First-principles data

FeLi₂GeSe₄ (Pmn2₁, No. 31) by PBEsol => net magnetic moment μ 0.50 μB/atom
CoIr₂Mo (Cmcm, No. 63) by MACE-MPA-0 (machine-learned potential) => E_form -0.24 eV per atom